{"compound": "SnGeSeTe", "space_group": "R3m", "system": "(11-20) surface, 8.5 Å film", "method": "DFT (PBE)", "electron affinity [eV]": 4.02}
{"compound": "ordered Ge0.5SiSn0.5C", "space_group": "P3m1", "system": "point defect Ga_Si (next to 4 Ge), 25% Ga", "method": "DFT (PBEsol)", "unit-cell edge length a [Å]": 3.442, "cell length c [Å]": 18.11, "average distance from the impurity site to the 4 nearest atoms [Å]": 2.413, "per-atom volume change ΔV/V0 [%]": -0.102}
{"compound": "β-RuP4", "space_group": "P-1", "system": "(001)-oriented surface, 11.7 Å film", "method": "DFT-LDA", "E_vac − E_VBM [eV]": 5.17}
{"compound": "Na3PS4", "system": "(001)-oriented slab, about 14 Å thick (on the ordered crystal's own axes), with Te for the outermost S", "method": "DFT (r2SCAN)", "E_vac − E_VBM [eV]": 5.88}